Computed values

- Cs₂SnBrCl₃I₂ [Fmm2], +3% biaxial strain in the (100) plane: r²SCAN lattice parameter a 10.12 Å, b 11.63 Å, cell parameter along the c axis 11.77 Å, density 3.953 g/cc, mean nearest-neighbor separation 2.887 Å, minimum distance from Cs to its nearest neighbors 3.868 Å
- lithium scandium sulfide (LiScS₂) [P3̄m1]: r²SCAN lattice parameter a 3.654 Å, cell parameter along the c axis 6.235 Å, density 2.672 g/cc, mean nearest-neighbor separation 2.604 Å